| formula | space group | theory | remark | result |
|---|---|---|---|---|
| Nb$_{5}$MoN$_{6}$ (niobium molybdenum nitride) | P$\bar{6}$m2, No. 187 | rSCAN | - | mean density of states in a window of roughly ±0.4 eV centred on E$_{F}$ 0.173 states/eV per atom |
| WTaAl10 | P312 | r2SCAN | doubtful | mean density of states in a window of roughly ±0.4 eV centred on E$_{F}$ 0.253 states/eV per atom |
| Sb$_{2}$Sr$_{2}$CaZn$_{2}$O$_{8}$ | I4/mmm, No. 139 | LDA+U | - | mean density of states in a window of roughly ±0.4 eV centred on E$_{F}$ 0.174 states/eV per atom |
| Ru-Ir-Co compound RuIrCo | P3m1, No. 156 | vdW-DF-C09 | - | mean density of states in a window of roughly ±0.4 eV centred on E$_{F}$ 1.216 states/eV per atom; largest atomic spin magnetic moment 1.218 μB |